Calculated properties

An O atom (neighbours Ga at 1.79 Å (which has 4 O), In at 2.09 Å (5 O), In at 2.21 Å (4 O); 2.82 Å from the defect) at an O vacancy (charge 0; the missing O was bonded to 1 In, 1 Ga and 1 Zn; nearest metals In at 1.5 Å, Zn at 1.7 Å, Ga at 2.7 Å, Zn at 2.9 Å and Zn at 3.5 Å) in InGaZnO4 in a low-density amorphous state at 4.75 g/cm³ was studied in r2SCAN with half a core hole (remark: such values missed their lab check; a learned potential made the glass; includes a lasting rearrangement of the glass), where its shift in the O K-edge absorption threshold with respect to the same atom without the defect equals -0.42 eV and its ΔE_centroid (O K-edge XAS, relative to the same atom without the defect) equals -0.09 eV.